Calculated properties

- CoGeO3 (C2/c), Al substituting for Ge, 1 in 8: r2SCAN+rVV10 substitution energy E_sub -3.38 eV
- hcp Y (P63/mmc), Ta substituting for Y, 1 in 36: r2SCAN substitution energy E_sub 1.65 eV
- trigonal As5 In8 P3 (P3m1, #156), Al-on-In substitution (site 3 of 8), on 1 of 24 sublattice sites: r2SCAN substitution energy E_sub -0.49 eV
- Mg5Zn3 (P63/mcm), Au substituting for Mg (8-fold site), 1 in 20: r2SCAN substitution energy E_sub -0.94 eV
- orthorhombic Al1 In1 P1 Sb1 (Pmc21, #26), Si-on-Sb substitution, on 1 of 8 sublattice sites: PET-MAD-S 1.6 (machine-learned potential) substitution energy E_sub 0.85 eV
- rhombohedral As2 Be1 K4 (R-3m, #166), Se-on-As substitution, on 1 of 8 sublattice sites: HSE06 (remark: doubtful: it includes the strain energy of another functional's geometry) substitution energy E_sub -0.51 eV
- monoclinic Al1 Ru2 Sc8 (Cm, #8), W-on-Sc substitution (5-fold site), on 1 of 24 sublattice sites: LDA (remark: doubtful: it includes the strain energy of another functional's geometry) substitution energy E_sub 1.69 eV
- PdAl3 (Pnma), Ga substituting for Al (9-fold site), 1 in 24: HSE06 substitution energy E_sub 0.18 eV
- orthorhombic Ca5 P2 Sb1 (Fmmm, #69), Te-on-P substitution, on 1 of 8 sublattice sites: PBEsol substitution energy E_sub 0.06 eV
- tetragonal InTe (I4/mcm), Zn substituting for In (4-fold site), 1 in 16: LDA (remark: doubtful: it includes the strain energy of another functional's geometry) substitution energy E_sub -0.01 eV
- trigonal Hf2 S4 Se2 Ta1 (P-3m1, #164), Sb-on-S substitution (site 2 of 2), on 1 of 16 sublattice sites: HSE06+D3(BJ) (remark: doubtful: it includes the strain energy of another functional's geometry) substitution energy E_sub 3.46 eV
- orthorhombic Cr3 Mn2 V3 (Pmmm, #47), Ni-on-Cr substitution (next to 2 Cr and 6 V), on 1 of 12 sublattice sites: SevenNet-l3i5 (machine-learned potential) substitution energy E_sub 0.43 eV